Sn on the Al site at the Σ3 (111)[1-10] symmetric tilt grain boundary of CsCl-type NiAl, 7.04 solutes per nm² of boundary by DFT (r2SCAN) -> closest Sn-Ni approach 2.67 Å, closest Sn-Al approach 3.11 Å, net atomic charge of the Sn solute from Bader analysis 0.32 e, expansion normal to the boundary relative to the clean boundary 0.36 Å